Calculated properties

We ran r²SCAN on the (02-1) face of triclinic Ca2Zr3O8 (P-1) and found that its adsorption energy of intact H2 (r²SCAN) is -0.15 eV.